When RbKTiCl6 (F-43m) is calculated with DFT-HSE06, the calculated smallest direct gap is 3.481 eV.